CsCl-type TiFe
functional: r²SCAN
ρ_calc: 6.79 g cm⁻³
ΔE vs. competing phases: -49 meV/atom
E_coh per atom: 4.90 eV atom⁻¹
DOS at the Fermi level: 0.19 per eV per atom
measured: density = 6.5 g/cm³ (CsCl type)

MnSb10Te7 (P-3m1)
functional: r²SCAN+rVV10
ρ_calc: 6.45 g cm⁻³
ΔE vs. competing phases: 21 meV/atom
E_coh per atom: 2.84 eV atom⁻¹
DOS at the Fermi level: 0.05 per eV per atom

Ba7Cu8HgSi16O48 (C2)
functional: HSE
ρ_calc: 4.32 g cm⁻³

NaMgWN3 (Pca21)
functional: r²SCAN
ρ_calc: 5.29 g cm⁻³
ΔE vs. competing phases: 42 meV/atom
E_coh per atom: 4.98 eV atom⁻¹

Sr4ScIrSb2O12 (R-3)
functional: r²SCAN
ρ_calc: 6.60 g cm⁻³
ΔE vs. competing phases: 43 meV/atom
E_coh per atom: 5.36 eV atom⁻¹

Al3RuO6 (R3)
functional: r²SCAN
ρ_calc: 5.06 g cm⁻³
ΔE vs. competing phases: 125 meV/atom
E_coh per atom: 6.04 eV atom⁻¹

CsPt3In5Ga (Pmmn)
functional: r²SCAN+rVV10
ρ_calc: 9.02 g cm⁻³
E_coh per atom: 4.00 eV atom⁻¹
DOS at the Fermi level: 0.438 per eV per atom

Ti8Co15Si8 (F-43m)
functional: r²SCAN
ρ_calc: 6.75 g cm⁻³
ΔE vs. competing phases: 16 meV/atom
E_coh per atom: 5.36 eV atom⁻¹
DOS at the Fermi level: 0.29 per eV per atom

double perovskite Sr2YRuO6
functional: r²SCAN
ρ_calc: 5.60 g cm⁻³
ΔE vs. competing phases: -25 meV/atom
E_coh per atom: 5.84 eV atom⁻¹

CaMnAlO4 (Pnma)
functional: r²SCAN+U
ρ_calc: 4.37 g cm⁻³
ΔE vs. competing phases: 56 meV/atom

Ag6Ga7O14 (R-3)
functional: r²SCAN
ρ_calc: 6.84 g cm⁻³
ΔE vs. competing phases: 39 meV/atom
E_coh per atom: 4.27 eV atom⁻¹
DOS at the Fermi level: 0.24 per eV per atom

Ge3As4O12 (I-43d)
functional: r²SCAN
ρ_calc: 4.07 g cm⁻³
E_coh per atom: 4.50 eV atom⁻¹

La3Lu3MoSb2 (P-62m)
functional: r²SCAN
ρ_calc: 8.00 g cm⁻³
ΔE vs. competing phases: 30 meV/atom
E_coh per atom: 4.62 eV atom⁻¹
DOS at the Fermi level: 0.71 per eV per atom

Lu2ZnSe4 (Pnma)
functional: r²SCAN
ρ_calc: 6.69 g cm⁻³
ΔE vs. competing phases: 24 meV/atom
E_coh per atom: 4.61 eV atom⁻¹

Zn15Os(CO3)16 (R-3)
functional: r²SCAN
ρ_calc: 4.73 g cm⁻³
ΔE vs. competing phases: 33 meV/atom
E_coh per atom: 5.12 eV atom⁻¹

La4Be61Si6 (P3)
functional: r²SCAN
ρ_calc: 2.91 g cm⁻³
ΔE vs. competing phases: 54 meV/atom
E_coh per atom: 3.95 eV atom⁻¹
DOS at the Fermi level: 0.12 per eV per atom

Ti6Sn4W3MoO32 (P1)
functional: r²SCAN
ρ_calc: 6.06 g cm⁻³
ΔE vs. competing phases: 48 meV/atom
E_coh per atom: 6.04 eV atom⁻¹

CuSi2O5 (P2/m)
functional: r²SCAN+U+rVV10
ρ_calc: 3.63 g cm⁻³
ΔE vs. competing phases: 61 meV/atom

PbHfO3 (R3c)
functional: r²SCAN
ρ_calc: 10.11 g cm⁻³
ΔE vs. competing phases: 18 meV/atom
E_coh per atom: 6.30 eV atom⁻¹

α-LiGaO2
functional: r²SCAN
ρ_calc: 5.13 g cm⁻³
ΔE vs. competing phases: 38 meV/atom
E_coh per atom: 4.70 eV atom⁻¹
measured: LiGaO2 (orthorhombic, point group mm2, Pna21): density = 4.187 g/cm³ (single crystal)

PtZn3 (I4/mmm)
functional: r²SCAN
ρ_calc: 11.64 g cm⁻³
ΔE vs. competing phases: 32 meV/atom
E_coh per atom: 2.93 eV atom⁻¹
DOS at the Fermi level: 0.26 per eV per atom

Zn2GaO3F (P41)
functional: r²SCAN
ρ_calc: 5.83 g cm⁻³
ΔE vs. competing phases: 38 meV/atom
E_coh per atom: 4.16 eV atom⁻¹

B2S3 (P-6c2)
functional: vdW-DF3-opt2
ρ_calc: 2.14 g cm⁻³
ΔE vs. competing phases: 86 meV/atom
measured: B2S3 (monoclinic, P21/c): density = 1.93 g/cm³

2H-CuScO2 (P63/mmc)
functional: r²SCAN
ρ_calc: 4.59 g cm⁻³
ΔE vs. competing phases: 12 meV/atom
E_coh per atom: 5.99 eV atom⁻¹